Q: What does DFT (PBEsol) give for As2Ni7Te(100) (I4/mmm, tetragonal) (film thickness 7.6 Å)?
A: The electronic density of states near the Fermi level (within about 0.2 eV) is 0.789 states/eV per atom.

Q: What does DFT (r2SCAN) give for VNi3 (Pmmn)?
A: The electronic density of states near the Fermi level (within about 0.2 eV) is 0.785 states/eV per atom.

Task: estimate the HSE12s result for NiAu2Sn4 (C2/m).
Answer: electronic density of states near the Fermi level (within about 0.2 eV) 0.320 states/eV per atom

Task: estimate the DFT (r2SCAN) result for Nb2O6Ta(001) (P42/mnm, tetragonal) (film thickness 17.5 Å).
Answer: electronic density of states near the Fermi level (within about 0.2 eV) 0.336 states/eV per atom

Task: estimate the hybrid DFT (HSE06) result for BaCuGa2 (Cmcm, orthorhombic).
Answer: electronic density of states near the Fermi level (within about 0.2 eV) 0.386 states/eV per atom

Task: estimate the hybrid DFT (HSE06) result for AlCuIrNi (F-43m, cubic).
Answer: electronic density of states near the Fermi level (within about 0.2 eV) 0.313 states/eV per atom and ⟨vF⟩ 6.470 10⁵ m/s

Q: What does hybrid DFT (HSE06) give for AlCu5Ni2Pt2 (C2, monoclinic)?
A: The electronic density of states near the Fermi level (within about 0.2 eV) is 0.342 states/eV per atom.

Q: What does DFT (PBEsol) give for the (100) surface of Au2CuSn3 (C2/m) (19.5 Å film)?
A: The electronic density of states near the Fermi level (within about 0.2 eV) is 0.383 states/eV per atom.

Task: estimate the HSE12s result for AgAlSr2(010) (P21/m, monoclinic) (film thickness 9.3 Å).
Answer: electronic density of states near the Fermi level (within about 0.2 eV) 0.640 states/eV per atom

Task: estimate the rev-vdW-DF2 result for a (110) thin film of AlGaPtSc (~12 Å thick, indexed on the ordered crystal's axes).
Answer: electronic density of states near the Fermi level (within about 0.2 eV) 0.532 states/eV per atom

Task: estimate the DFT-LDA result for Al6NiZn2(10-10) (P-62m, hexagonal) (film thickness 17.9 Å) (remark: doubtful: the k-mesh, or the interpolation on it, may be too coarse).
Answer: electronic density of states near the Fermi level (within about 0.2 eV) 0.301 states/eV per atom

Q: What does r²SCAN+D3(BJ)-ATM give for In2PdSc(001) (Cmcm, orthorhombic) (film thickness 10.9 Å)?
A: The electronic density of states near the Fermi level (within about 0.2 eV) is 0.569 states/eV per atom.

Task: estimate the OFR2 result for GeSeTe (P21/m, monoclinic).
Answer: electronic density of states near the Fermi level (within about 0.2 eV) 0.048 states/eV per atom

Q: What does hybrid DFT (HSE06) give for Bi2CaSn2(10-11) (R-3m, rhombohedral) (film thickness 11.6 Å)?
A: The electronic density of states near the Fermi level (within about 0.2 eV) is 0.332 states/eV per atom.

Task: estimate the DFT (r2SCAN) result for AsIrZr(11-20) (P-6m2, hexagonal) (film thickness 6.5 Å).
Answer: electronic density of states near the Fermi level (within about 0.2 eV) 0.509 states/eV per atom

Q: What does r²SCAN+D3(BJ)-ATM give for CuIrRu(110) (P4/nmm, tetragonal) (film thickness 7.6 Å)?
A: The electronic density of states near the Fermi level (within about 0.2 eV) is 0.910 states/eV per atom.